Simulation summary

Crystal & Space group & Case & Theory & Remark & Result \\
\hline
monoclinic HfO2 & P2_1/c & pair made of a F-for-O substitution and an Y-for-Hf substitution (F(O)–Y(Hf)), charge -1, spin 1/2, on the O site with 3 Hf at a mean 2.08 Å, about C1 symmetry, nucleus: Y with 6 O at 2.15 to 2.33 Å and 1 F at 2.24 Å, part of the defect, 4.22 Å from the atom with the most spin & DD-PBE0 on HSE06 geometries & - & net spin within the atom's Voronoi cell 0.000 electrons \\
zinc-blende GaP & F-43m & Cu on Ga's site, charge -1, spin 1/2, about C1 symmetry, nucleus: P with 1 Cu at 2.30 Å and 3 Ga at 2.34 to 2.36 Å, 2.3 Å from the atom with the most spin & r²SCAN on HSE06 geometries & - & net spin within the atom's Voronoi cell 0.199 electrons \\
4H-SiC & - & pair made of a B-for-Si substitution and a Ge-for-Si substitution (B(Si)–Ge(Si)), 4H polytype, charge 0, spin 1/2, on the hexagonal site of Si and the hexagonal site of Si, about C1 symmetry, nucleus: C with 4 Si at 1.89 to 1.90 Å, 2.96 Å from the atom with the most spin & r²SCAN on HSE06 geometries & - & net spin within the atom's Voronoi cell 0.058 electrons \\
c-Si & - & pair made of Se on a lattice site and Te on a lattice site (Se(Si)–Te(Si)), charge +1, spin 1/2, about C3v symmetry, nucleus: Se with 3 Si at 2.41 to 2.42 Å, part of the defect, 2.41 Å from the atom with the most spin & PBEsol on HSE06 geometries & probably depends on the cell's size; sensitive to the k-mesh & net spin within the atom's Voronoi cell 0.031 electrons \\
wurtzite AlN & P63mc & Ga on Al's site next to Y on Al's site, charge +1, spin 1/2, about C1 symmetry, nucleus: Y with 5 N at 2.14 to 2.85 Å, part of the defect, 2.2 Å from the atom with the most spin & r²SCAN on HSE06 geometries & - & net spin within the atom's Voronoi cell 0.050 electrons \\
rock-salt MgO & - & Au-for-Mg substitution (Au(Mg)), charge +1, spin 1, about Oh symmetry, nucleus: Au with 6 O at 2.17 Å, part of the defect and with the most spin & DD-PBE0 on HSE06 geometries & - & net spin within the atom's Voronoi cell 0.941 electrons \\
monoclinic ZrO2 & P21/c & Nb on Zr's site, charge 0, spin 1/2, about C1 symmetry, nucleus: Zr with 7 O at 2.05 to 2.28 Å, 3.43 Å from the atom with the most spin & HSE & - & net spin within the atom's Voronoi cell 0.007 electrons; Ns↑ − Ns↓ in the atom's PAW sphere 0.002 electrons; d-projected spin magnetization within the atom's PAW sphere 0.005 electrons \\
HfZrO4 & Pc & pair made of a La-for-Hf substitution and a N-for-O substitution (La(Hf)–N(O)), polar orthorhombic phase, Hf and Zr in alternate (001) planes, charge +1, spin 1/2, on the O site with 2 Hf and 2 Zr at a mean 2.19 Å, about C1 symmetry, nucleus: Hf with 6 O at 1.97 to 2.27 Å and 1 N at 2.15 Å, 2.15 Å from the atom with the most spin & PBEsol on HSE06 geometries & this charge is never the stable one & net spin within the atom's Voronoi cell -0.004 electrons \\